Calculated properties

Zr3HfO8 in Amm2, +0.75% biaxial strain in the (001) plane by GGA-PBEsol => strain energy Es 2.161 meV per atom, ⟨σ∥⟩ (tension positive) 4.401 GPa
Sr2TiSnO6 in Fm-3m, cubic, -2% equibiaxial strain in (001) by PET-MAD-S 1.6 (machine-learned potential) => strain energy Es 12.38 meV per atom, ⟨σ∥⟩ (tension positive) -8.138 GPa
Co4SiGe3 in R3, +3% biaxial strain in the (0001) plane by GGA-PBE => strain energy Es 21.02 meV per atom, ⟨σ∥⟩ (tension positive) 8.784 GPa
ordered TaAs0.5P0.5 in Imm2, orthorhombic, [100] axis strained uniaxially by +2.25% by GGA-PBE => strain energy Es 5.921 meV per atom, tension-positive uniaxial stress 5.093 GPa
rock-salt gallium nitride in Fm-3m, cubic, [111] axis strained uniaxially by +1.6% by GFN1-xTB (tight binding) => strain energy Es 1.391 meV per atom, tension-positive uniaxial stress 2.556 GPa
vanadium aluminum carbide MAX phase in P63/mmc, hexagonal, -2% equibiaxial strain in (0001) by PET-OMAD-S (machine-learned potential) => strain energy Es 10.41 meV per atom, ⟨σ∥⟩ (tension positive) -7.412 GPa
C16 Zr2Ni in I4/mcm, -1.6% biaxial strain in the (001) plane by EAM (force field) => strain energy Es 4.459 meV per atom, ⟨σ∥⟩ (tension positive) -2.573 GPa
orthorhombic ZnGeN2 in Pna21, -2.4% biaxial strain in the (001) plane by CHGNet 0.3.0+D3(BJ) (machine-learned potential) => strain energy Es 11.16 meV per atom, ⟨σ∥⟩ (tension positive) -6.982 GPa
NiAuIn2 in P2/m, monoclinic, -1.5% equibiaxial strain in (100) by GGA-PBEsol (remark: doubtful) => strain energy Es 2.882 meV per atom
Mo3S4Te2, sheet, +1.6% uniaxial strain along the shortest lattice vector, other dimensions fixed by MACE-MPA-0 (machine-learned potential) => strain energy Es 2.590 meV per atom, σ2D (uniaxial, tensile positive) 1.611 N/m
manganese aluminum in Pm-3m, cubic, under +1.5% shear between [110] and [001] by r²SCAN (remark: doubtful) => strain energy Es 1.252 meV per atom, tangential stress 1.831 GPa
AlBN2 in Cm, +1.6% biaxial strain in the (100) plane by LDA => strain energy Es 7.915 meV per atom, ⟨σ∥⟩ (tension positive) 9.066 GPa
InGa3Al2N6 in Cm, monoclinic, +2% equibiaxial strain in (001) by r²SCAN => strain energy Es 11.44 meV per atom, ⟨σ∥⟩ (tension positive) 7.727 GPa
Sc2GaAlO6 in Cm, monoclinic, [100] axis strained uniaxially by -1% by MACE-MPA-0 (machine-learned potential) => strain energy Es 0.454 meV per atom, tension-positive uniaxial stress -1.314 GPa
carbon, sheet, uniaxial strain of +4% in the sheet plane, transverse to the shortest primitive vector, no Poisson relaxation by AM05 => strain energy Es 43.11 meV per atom, σ2D (uniaxial, tensile positive) 12.89 N/m
Li2SbOF5 in P31, trigonal, +0.8% equibiaxial strain in (0001) by MACE-MPA-0 (machine-learned potential) => strain energy Es 0.357 meV per atom, ⟨σ∥⟩ (tension positive) 0.592 GPa
Ba2ZrTiO6 in P4/mmm, tetragonal, [110] axis strained uniaxially by -1.5% by GGA-PBEsol => strain energy Es 2.593 meV per atom, tension-positive uniaxial stress -3.978 GPa
zinc metastannate in C2/m, monoclinic, [001] axis strained uniaxially by +1.5% by rigid-ion Morse (force field) => strain energy Es 1.031 meV per atom, tension-positive uniaxial stress 1.844 GPa
CuPt-ordered In0.5Al0.5P in R3m, rhombohedral, [11-20] axis strained uniaxially by +0.75% by GGA-PBE => strain energy Es 0.406 meV per atom, tension-positive uniaxial stress 0.743 GPa
ordered Cd0.5Hg0.5Se in P3m1, trigonal, -1% equibiaxial strain in (0001) by r²SCAN => strain energy Es 1.653 meV per atom, ⟨σ∥⟩ (tension positive) -0.837 GPa
YLuO3 in R3c, rhombohedral, [11-20] axis strained uniaxially by -0.75% by PBE0 (remark: doubtful: it includes the strain energy of another functional's geometry) => strain energy Es 1.053 meV per atom
Ti3Ta2NbC6 in P3m1, +2.4% biaxial strain in the (0001) plane by PET-MAD-S 1.6 (machine-learned potential) => strain energy Es 17.77 meV per atom, ⟨σ∥⟩ (tension positive) 11.04 GPa
SnGe3Si8 in P3m1, trigonal, -2.4% equibiaxial strain in (0001) by MACE-MPA-0 (machine-learned potential) => strain energy Es 13.50 meV per atom, ⟨σ∥⟩ (tension positive) -4.171 GPa
monoclinic WO3 in P21/c, +4.5% biaxial strain in the (001) plane by GGA-PBE => strain energy Es 14.35 meV per atom, ⟨σ∥⟩ (tension positive) 4.575 GPa
LaBiAl2O6 in I-42m, +1.5% biaxial strain in the (001) plane, other dimensions held by GGA-PBE => strain energy Es 5.562 meV per atom, ⟨σ∥⟩ (tension positive) 5.557 GPa
Pb4SnSe5 in I4/mmm, tetragonal, -2% equibiaxial strain in (001) by GFN1-xTB (tight binding) => strain energy Es 19.77 meV per atom, ⟨σ∥⟩ (tension positive) -6.435 GPa
3C-SiC in F-43m, +2.4% uniaxial strain along [001], other dimensions held by PET-OMat-S (machine-learned potential) => strain energy Es 7.116 meV per atom, tension-positive uniaxial stress 8.993 GPa
CdZn3STe3 in Pm, monoclinic, +2% equibiaxial strain in (001) by PET-OMat-S (machine-learned potential) => strain energy Es 5.133 meV per atom, ⟨σ∥⟩ (tension positive) 1.394 GPa
zinc sulfide in P63mc, hexagonal, -1% equibiaxial strain in (0001) by Stillinger-Weber (force field) => strain energy Es 1.414 meV per atom, ⟨σ∥⟩ (tension positive) -1.223 GPa
ZrTi2Zn2Sn2 in Fmmm, -3% biaxial strain in the (010) plane by GGA-PBE => strain energy Es 28.30 meV per atom, ⟨σ∥⟩ (tension positive) -8.348 GPa
ordered Cd0.5Zn0.5O in P3m1, trigonal, (0001) in-plane biaxial strain of +2%, no out-of-plane cell relaxation by GGA-PBE => strain energy Es 7.196 meV per atom, ⟨σ∥⟩ (tension positive) 4.015 GPa
IGZO in R3m, rhombohedral, +1.6% equibiaxial strain in (0001) by PET-OMat-S+D3(BJ) (machine-learned potential) => strain energy Es 4.559 meV per atom, ⟨σ∥⟩ (tension positive) 3.729 GPa